formula  space group  case  functional  remark  formation enthalpy [eV]
Ga8As3Sb5  Pm  neutral Ga vacancy (site 3 of 8), 32-atom cell, from the pure elements  r2SCAN  -  3.2
SnAu<sub>2</sub>BaSb  I-4m2  V<sub>Sb</sub><sup>0</sup> center, 25-atom simulation cell, with respect to the elemental phases  vdW-DF3-opt1  doubtful: it includes the strain energy of another functional's geometry  1.1